Computed values

the reaction NbH3Cp2(g) + 2 SiH4(g) → NbSi2(s) + 5 C2H2(g) + 11/2 H2(g) was studied in ωB97M-V with measured sublimation enthalpies and rev-vdW-DF2's formation energy of the solid (remark: this method missed its lab check), where its Δ_rH(298 K) equals 8.34 eV.

Within ωB97M-V//ωB97X-D3(BJ), MnO₂Cl⁻(g) → MnOCl⁻(g) + O(g) (remark: not checked against measurements; unsure, as CCSD(T) disagrees; the double hybrid and the other functionals disagree; a ground state's spin is unsure) is found to have a dissociation energy D_0 of 4.13 eV.

The reaction SiH3(g) + Cl* → SiH3Cl(g) (abstraction by a radical) at a surface Si atom on Cl-terminated Si(110) (1.25 nm² surface cell) was studied in RPBE//r2SCAN+rVV10 (remark: not checked against measurements; includes the strain of a crowded layer), where its reactant adsorption energy (negative if bound) equals 0.08 eV, its energy of reaction between isolated reactants and isolated products equals -1.50 eV, its energy of the adsorbed products relative to the separated reactants, before desorption equals -1.27 eV and its energy cost of desorbing the gaseous product from the surface equals -0.23 eV.

An O atom (bonded to 1 In, 1 Ga and 1 Zn at 1.81 to 2.13 Å) in amorphous InGaZnO₄ with a low mass density of 5.53 g cm⁻³ (quenched structure 4, no defects) was studied in r²SCAN (remark: such values missed their lab check; a learned potential made the glass; the sign means little, as η is near 1), where its NQCC C_Q for ¹⁷O equals 2.56 MHz and its EFG tensor asymmetry equals 0.91.

The Ru(Ti) defect in rock salt TiC (#225) was studied in PBEsol (remark: not checked against measurements), where its Ω_rel equals -1.3 Å3, its strain derivative of the formation energy under tensile biaxial strain in the (001) plane equals 34 meV/% and its strain coefficient of the formation energy for uniaxial stress along [100], tension positive equals 14 meV/%.

Within rev-vdW-DF2, CHCHCHCHCH/MoSi₂(101̄1) (hexagonal phase, Si termination) is found to have an adsorbate net charge from Bader charge analysis of -2.08 e, a work function change upon adsorption at one adsorbate per 1.07 nm² of -0.66 eV and an upper end of the adsorbate's harmonic vibrational spectrum of 3083 cm-1.

Within PBE0-D3(BJ), the gas-phase reaction Al(CH3CH(CH2)CH3)2(iPr-amd) → AlH(CH3CH(CH2)CH3)(iPr-amd) + CH3C(CH2)CH3 (iPr-amd: N,N'-diisopropylacetamidinate) is found to have a transition-state imaginary frequency, given as a positive number of 580 cm-1, a breaking C-H bond distance at the TS of 1.654 Å, a breaking Al-C bond distance at the TS of 2.224 Å and a forming Al-H bond distance at the TS of 1.677 Å.

The reaction Si-O + CH3OH → Si-OCH3 + H-O of one molecule with one Si-O bond in organosilica glass (SiCOH) with Si:CH3 = 3:2 (model composition Si₂₇C₁₈O₄₅H₅₄) (lowest obtained in a survey of bonds of the same type) was studied in r2SCAN on r2SCAN+rVV10 geometries (remark: the same calculation in r2SCAN+rVV10 missed its lab check on reaction energies; the glass is a bond-switching model), where its ΔE_r with respect to the isolated gas molecule and the empty glass host (exothermic if < 0) equals -0.27 eV.